Formula; Space group; System; Method; Average volume per atom [Å³ per atom]
rhombohedral Al3RhMg2; R-3m; P = 20 GPa; PBEsol; 14.3
orthorhombic Al3Ni3PtCo; Amm2; under biaxial strain of +0.5% in the (010) plane; HSE06; 12.0
tetragonal NbSbTe; P4/nmm; -; PBEsol; 23.0
cubic AlNiCoNb; F-43m; -; SevenNet-l3i5 (machine-learned potential); 13.3